formula, system, theory, remark, result
"MFM capacitor at V = 0 (film: Pca21 Hf0.5Zr0.5O2 (001), both electrodes: TiN (111) with Ti termination)", "8-cation-layer single-domain film, chemically ordered alloy, rock-salt TiN electrodes strained to match it, abrupt interfaces, polarization relative to cubic fluorite, O-enriched top interface (1/6 atom added per outermost cation), polarized toward the top electrode", spin-polarized r2SCAN+rVV10 on geometries relaxed without spin, the same calculation in HSE06 missed its lab check; sensitive to spin, electron SBH at the interface on the head side of the polarization vector 0.75 eV
tetragonal P4mm PbTiO3(001) slab between two Co-terminated CoAl(001) contacts held at the same potential, "16 cation planes, lower termination TiO2, upper termination PbO, CsCl-structured CoAl electrodes epitaxially strained to the film, no intermixing, single domain, P toward the lower interface", spin-polarized r2SCAN+rVV10 on geometries relaxed without spin, "the same calculation in HSE06 missed its lab check; sensitive to spin; carriers spilled into the film in r2SCAN+rVV10, so barriers and fields reflect a pinned band edge, not the interface", electron Schottky barrier height with polarization pointing away from the interface 0.28 eV; electron SBH at the interface on the head side of the polarization vector -0.23 eV; p-type Schottky barrier with polarisation pointing away from the interface 1.72 eV; Schottky barrier for holes Φ_Bp (P toward the contact) 2.24 eV